We ran r²SCAN on HSE06 geometries on In on Hf's site next to S on O's site in monoclinic HfO2 [P21/c] (charge 0, spin 1/2, on the O site with 3 Hf at a mean 2.08 Å, about C1 symmetry) (remark: this charge is never the stable one) and found that its net spin on all the Hf atoms is 0.02 electrons, its net spin on all the In atoms is 0.01 electrons, its net spin on all the O atoms is 0.51 electrons and its net spin on all the S atoms is 0.46 electrons.